Calculated properties

We ran r2SCAN+rVV10//rev-vdW-DF2 on the reaction Mo(acac)3(g) + 7/3 BH3(g) → Mo(s) + 7/3 BH2OC(CH3)(CHC(CH3)(O))(g) + 4/3 C2H4(g) + 2/3 CO2(g) + 5/6 H2(g) (acac: acetylacetonate) (remark: this method missed its lab check, putting depositions too far uphill) and found that its reaction energy from total electronic energies is -2.18 eV, its ΔrG at 200 °C, pi = 1 bar for every gas is -3.42 eV, its ΔrG at 300 °C, pi = 1 bar for every gas is -3.68 eV and its ΔrG at 400 °C, pi = 1 bar for every gas is -3.93 eV.
We ran r2SCAN+rVV10//rev-vdW-DF2 on the reaction RuCp2(g) + 20 H2O(g) → Ru(s) + 10 CO2(g) + 25 H2(g) (remark: this method missed its lab check, putting depositions too far uphill) and found that its reaction energy from total electronic energies is 9.88 eV, its ΔrG at 200 °C, pi = 1 bar for every gas is -1.47 eV, its ΔrG at 300 °C, pi = 1 bar for every gas is -2.93 eV and its ΔrG at 400 °C, pi = 1 bar for every gas is -4.46 eV.